When YCr(PO4)2 (space group P-3m1) is calculated with r2SCAN+U, the total magnetic moment per atom is 0.0 μB/atom.
We ran r2SCAN+U on NiFe3V2(PO4)6 (space group P1, No. 1) and found that its total magnetic moment per atom is 0.0 μB/atom.